{"formula": "HfZr2TaO8", "sg": "P-4m2", "case": "-1% biaxial strain in the (100) plane", "xc": "PET-OMAD-S (machine-learned potential)", "energy relative to the unstrained cell [meV/atom]": 2.417, "mean in-plane stress, positive in tension [GPa]": -3.560}
{"formula": "NbVC", "sg": "P3m1", "case": "(112̄0)-plane biaxial strain: +1.5%", "xc": "MACE-MPA-0 (machine-learned potential)", "energy relative to the unstrained cell [meV/atom]": 6.827, "mean in-plane stress, positive in tension [GPa]": 5.693}
{"formula": "CsRbTeI6", "sg": "F-43m", "case": "+3% uniaxial strain along [001]", "xc": "PET-OMat-S (machine-learned potential)", "energy relative to the unstrained cell [meV/atom]": 1.256, "uniaxial stress, positive in tension [GPa]": 0.271}
{"formula": "NiClI", "case": "nanosheet, -1.2% in-plane biaxial strain", "xc": "MACE-MPA-0 (machine-learned potential)", "energy relative to the unstrained cell [meV/atom]": 1.911, "mean in-plane stress, positive in tension [N/m]": -0.647}
{"formula": "YSc₂InN₄", "sg": "I4̄m2", "case": "+2.4% (110) biaxial strain, out-of-plane dimension fixed", "xc": "PET-OMat-S (machine-learned potential)", "energy relative to the unstrained cell [meV/atom]": 17.85, "mean in-plane stress, positive in tension [GPa]": 9.012}
{"formula": "CuNiSe₂", "sg": "P3m1", "case": "(0001)-plane biaxial strain: -1%", "xc": "PET-OMat-S (machine-learned potential)", "energy relative to the unstrained cell [meV/atom]": 1.711, "mean in-plane stress, positive in tension [GPa]": -1.453}
{"formula": "TiO2-II", "sg": "Pbcn", "case": "-1.2% biaxial strain in the (010) plane", "xc": "PET-OMat-S (machine-learned potential)", "energy relative to the unstrained cell [meV/atom]": 3.425, "mean in-plane stress, positive in tension [GPa]": -4.373}
{"formula": "Cu₃In₂AlO₆", "sg": "P3̄m1", "case": "(101̄0)-plane biaxial strain: +1%", "xc": "PBEsol", "energy relative to the unstrained cell [meV/atom]": 2.152, "mean in-plane stress, positive in tension [GPa]": 2.942}
{"formula": "shcherbinaite (V₂O₅)", "case": "(001)-plane biaxial strain: -1.2%", "xc": "MACE-MPA-0+D3(BJ) (machine-learned potential)", "energy relative to the unstrained cell [meV/atom]": 2.665, "mean in-plane stress, positive in tension [GPa]": -2.654}
{"formula": "ZrSn₃Se₈", "sg": "P3̄m1", "case": "uniaxial strain ∥ [11̄00]: +3%", "xc": "PBE+D3(BJ)", "energy relative to the unstrained cell [meV/atom]": 5.096, "uniaxial stress, positive in tension [GPa]": 2.222}
{"formula": "InGa2N3", "sg": "Cm", "case": "-1% biaxial strain in the (001) plane", "xc": "PBEsol", "energy relative to the unstrained cell [meV/atom]": 2.585, "mean in-plane stress, positive in tension [GPa]": -2.930}
{"formula": "IrCoAl₂", "sg": "P4/mmm", "case": "uniaxial strain ∥ [110]: +1%", "xc": "MACE-MPA-0 (machine-learned potential)", "energy relative to the unstrained cell [meV/atom]": 1.188, "uniaxial stress, positive in tension [GPa]": 2.990}